Computed values

We ran r2SCAN+rVV10 on a shorted capacitor of polar (Pca21) ZrO2 (001) between Mo(110) electrodes (8 cation planes thick, bcc Mo strained to fit the film, abrupt single-domain model, polarization counted from cubic fluorite, with 1/2 N added for each outermost cation at its top interface, polarized toward the top interface, at the interface that the polarization points toward) (remark: not checked against measurements; the film reconstructed here) and found that its surface density of contacts between the film's Zr and the electrode's Mo is 30.0 per nm², its shortest contact distance between film Zr and electrode Mo atoms is 2.83 Å and its mean interfacial bond length between film Zr and electrode Mo is 3.45 Å.